Calculated properties

DFT (r2SCAN) predicts that MgLa2SiS6 in R-3 has a volume of 20.8 Å³ per atom.

DFT-PBEsol predicts that Nb₄VRh₅ in P4/mmm (+0.75% biaxial strain in the (001) plane) has a density of states within about 0.2 eV of the Fermi level of 0.907 states/eV per atom and a mean in-plane stress, positive in tension of 2.645 GPa.

DFT-PBEsol gives HfZr in P6̄m2 (+3% biaxial strain in the (0001) plane) a volume of 22.8 Å³ per atom.

EAM (force field) predicts that Ti3Pd5 in P4/mmm (+2.4% uniaxial strain along [100]) has a volume of 16.4 Å³ per atom.

hybrid DFT (HSE06) predicts that PdIn₅ in P4/mmm (+1.5% uniaxial strain along [110]) has a volume of 25.3 Å³ per atom.

MACE-MPA-0 (machine-learned potential) predicts that Ti7Pb4 in R-3m has a formation energy of -0.01 eV per atom.

WC gives KBaHgBi in F4̄3m a formation energy of -0.63 eV per atom.

DFT (r2SCAN) gives carbon dioxide-III (at 2 GPa) an electron effective mass of 0.72 electron masses.

WC gives CaNbVO₆ in Cm (remark: doubtful) a hole mass (harmonic mean over directions) of 3.850 m_e.

OFR2 gives Zr₆CrSb₂ in P6̄2m a density of states within about 0.2 eV of the Fermi level of 0.903 states/eV per atom.

DFT (r2SCAN) gives WRuCu in I4mm (+1% biaxial strain in the (110) plane) a volume of 14.0 Å³ per atom.

SCAN+rVV10 gives CrB-type vanadium monoboride (-2.25% uniaxial strain along [100]) a density of states within about 0.2 eV of the Fermi level of 0.282 states/eV per atom, a mean Fermi velocity of 4.326 10⁵ m/s, an energy relative to the unstrained cell of 7.512 meV/atom and a uniaxial stress, positive in tension of -11.77 GPa.

hybrid DFT (HSE06) gives Sr5Se2S2Te in Immm a density of 4.236 g/cm³, a mean distance to the nearest neighbour of 3.074 Å, a lattice constant a of 4.422 Å, a lattice constant b of 6.301 Å, a lattice constant c of 22.16 Å and a mean distance from the Sr site to its 6 nearest neighbours of 3.139 Å.

DFT (r2SCAN) gives Hf₁₂Te₃S in P1 (+1.2% biaxial strain in the (001) plane) a lattice constant a of 5.538 Å, a lattice constant b of 8.401 Å, a lattice constant c of 8.280 Å, a density of 12.30 g/cm³, a mean distance to the nearest neighbour of 2.797 Å and a shortest distance from Hf to its first shell of neighbours of 2.652 Å.

DFT-PBEsol predicts that Y₄AuZn in P4/mmm has a density of states within about 0.2 eV of the Fermi level of 1.520 states/eV per atom.

r²SCAN+D3(BJ) predicts that C₃H₇NO₂Te in P2₁2₁2₁ has a volume of 10.5 Å³ per atom.

OFR2 gives PbMoF₆ in I4/m (remark: doubtful: it includes the strain energy of another functional's geometry) a formation energy of -2.36 eV per atom.

DFT (r2SCAN) predicts that MoV₂Ge in Ama2 has a density of states within about 0.2 eV of the Fermi level of 0.557 states/eV per atom.

HSE12s predicts that epsilon-Fe2N-type tungsten hemicarbide (+1.6% uniaxial strain along [0001], other dimensions held) has a calculated band gap of 0.00 eV. Measurements on unstrained W2C (hexagonal) find a band gap of 0 eV (a metal, no gap).

DFT (r2SCAN) predicts that TiSi₃NbC₅ in P3m1 (-1% uniaxial strain along [0001]) has a volume of 11.6 Å³ per atom.

PET-MAD-S 1.6 (machine-learned potential) gives NbRuAl in Amm2 a formation energy of -0.41 eV per atom.

N12 gives TaW₂Ga in Ama2 a formation energy of -0.10 eV per atom.

SCAN predicts that bcc indium metal has a density of states within about 0.2 eV of the Fermi level of 0.443 states/eV per atom and a mean Fermi velocity of 15.68 10⁵ m/s.

BLYP predicts that Fe4Al3 in I4/mmm has a density of states within about 0.2 eV of the Fermi level of 0.641 states/eV per atom, a spin polarisation near the Fermi level of -23.72 % and a largest spin moment on one atom of 2.163 μB.

rev-vdW-DF2 gives Ba2TlPCl2 in P-6m2 (remark: without LO-TO splitting) a highest zone-center phonon of 245 cm⁻¹.

optPBE-vdW gives Mn₂Pd₃Ni in C2/m (-0.8% uniaxial strain along [010]) a magnetic moment of 1.53 μB per atom.

r²SCAN-L gives Ti₄Mo₃ in C2/m a calculated band gap of 0.00 eV.

rSCAN predicts that Sr₂CN₂H₂ in P3̄m1 has a volume of 16.9 Å³ per atom.

DFT (r2SCAN) predicts that Hf5Ga2C3 in R-3m (+0.8% biaxial strain in the (10-10) plane) has a lattice constant a of 3.279 Å, a lattice constant c of 50.03 Å, a density of 11.35 g/cm³, a mean distance to the nearest neighbour of 2.392 Å, a shortest distance from Hf to its first shell of neighbours of 2.223 Å and a longest distance from Hf to its first shell of neighbours of 2.358 Å.

rVV10 predicts that C27H22N2O in P-1 (at 2 GPa) has a hole mass (harmonic mean over directions) of 2.152 m_e.

DFT-PBEsol gives Zr3Pd3Al2Ga in Amm2 (Amm2 order with 50% unlike pairs) a volume of 17.3 Å³ per atom.

DFT (r2SCAN) gives MgCdZn2Te4 in Amm2 a hole mass (harmonic mean over directions) of 0.281 m_e.